Computed values

At the DD-r2SCANH with spin-orbit coupling level, ZnBe$_3$O$_4$ (I-42m) shows an excess of the least direct gap over the band gap by DD-r2SCANH of 0.00 eV.